Simulation summary

Ta3Mo2Co in P4/mmm by HSE12 (remark: without LO-TO splitting) -> highest zone-center phonon 268 cm⁻¹
Ba2AgAuAs2 in P-6m2 by PET-OMat-S (machine-learned potential) (remark: without LO-TO splitting) -> highest zone-center phonon 149 cm⁻¹
AgAuIn2Se4 in I-4 by r2SCAN+D3(BJ) -> volume 27.4 Å³ per atom
MnIn in P4/mmm by r2SCAN -> magnetic moment 1.89 μB per atom
Y3NiGa3Si2 in P-62m by r2SCAN -> theoretical band gap 0.00 eV
SnMgSe2 in P63mc, +0.8% axial strain in the [1-100] direction by rVV10 -> lowest optical phonon at the zone centre (negative if imaginary) 20.02 cm⁻¹
Ti3AuN2 in P63/mmc by PBEsol -> lowest optical phonon at the zone centre (negative if imaginary) 56.50 cm⁻¹, resistivity from phonons at 300 K (in the basal plane) 38.53 μΩ cm, resistivity from phonons at 300 K (along c) 40.93 μΩ cm, electron-phonon coupling constant λ 0.617, electrons' mean free path at 300 K 3.144 nm
Ag3In2I5 in C2/m by r2SCAN -> volume 33.4 Å³ per atom